Calculated properties

orthorhombic Zn2MgS3 (#43) by r2SCAN+rVV10 → ΔEf -1.18 eV atom⁻¹
monoclinic ordered ZnSnAs0.5P1.5 (#5) by r²SCAN → ΔEf -0.27 eV atom⁻¹
tetragonal La2SrTe4 (#122) by r²SCAN → ΔEf -1.92 eV atom⁻¹
NaZr2(PO4)3 (R-3c), no spin by HSE → ΔEf -2.87 eV atom⁻¹
hexagonal AlSc4N3 (#194) by r2SCAN+rVV10 → ΔEf -1.79 eV atom⁻¹
cubic Ti3AlN4 (#221) by r2SCAN+rVV10 → ΔEf -1.77 eV atom⁻¹
orthorhombic digallium tritelluride (Ga2Te3) (#44) by r²SCAN → ΔEf -0.39 eV atom⁻¹; vs experimental value: Ga2Te3 (F-43m): formation enthalpy = -199 kJ/mol (298 K, calorimetry)
tetragonal copper indium ditelluride (CuInTe2) (#122) by r²SCAN → ΔEf -0.37 eV atom⁻¹; vs experimental value: formation enthalpy = -107.1 kJ/mol, or -0.2775 eV/atom